Simulation summary

When Hf on W's site beside a vacancy of S in free-standing monolayer 2H-WS2 is calculated with DFT-HSE06 (remark: such sites, shapes and spins missed their lab check), the d_NN(Hf–S), q = +1 is 2.46 Å, the net atomic charge of Hf from Bader analysis, charge state +1 is 1.92 e, the d_NN(Hf–S), q = 0 is 2.45 Å, the net atomic charge of Hf from Bader analysis, charge state 0 is 1.90 e, the net magnetic moment from spin at q = -1 is 1 μB and the d_NN(Hf–S), q = -1 is 2.47 Å.